DFT results

According to r2SCAN+rVV10, La4Bi2AsN2 in C2/m has an EFG tensor eigenvalue V_zz for Bi of 74.0 ×10²¹ V/m², a Bi-site field-gradient asymmetry parameter of 0.84, a magnitude of C_Q(Bi) of 755 MHz, a maximum bismuth nuclear quadrupole resonance (NQR) frequency of 118 MHz, an EFG tensor eigenvalue V_zz for As of 3.95 ×10²¹ V/m² and an As-site field-gradient asymmetry parameter of 0.78.

According to DFT (r2SCAN), SrCaSn2 in P4/mmm has an EFG tensor eigenvalue V_zz for Sr of -3.38 ×10²¹ V/m², a Sr-site field-gradient asymmetry parameter of 0.00, a magnitude of C_Q(Sr) of 24.9 MHz, a maximum strontium nuclear quadrupole resonance (NQR) frequency of 4.15 MHz, an EFG tensor eigenvalue V_zz for Ca of -1.35 ×10²¹ V/m² and a Ca-site field-gradient asymmetry parameter of 0.00.

According to DFT (r2SCAN), HfSbH in P-6m2 has an EFG tensor eigenvalue V_zz for Hf of -1.22 ×10²¹ V/m², a Hf-site field-gradient asymmetry parameter of 0.00, a magnitude of C_Q(Hf) of 99.2 MHz, a maximum hafnium nuclear quadrupole resonance (NQR) frequency of 21.3 MHz, an EFG tensor eigenvalue V_zz for Sb of 2.10 ×10²¹ V/m² and a Sb-site field-gradient asymmetry parameter of 0.00.

At the DFT (r2SCAN) level, Rb2BiWO4(PO4) in Ibca shows an EFG tensor eigenvalue V_zz for Rb of -5.43 ×10²¹ V/m², a Rb-site field-gradient asymmetry parameter of 0.50, a magnitude of C_Q(Rb) of 17.5 MHz, a maximum rubidium nuclear quadrupole resonance (NQR) frequency of 9.12 MHz, an EFG tensor eigenvalue V_zz for Bi of -5.46 ×10²¹ V/m² and a Bi-site field-gradient asymmetry parameter of 0.91.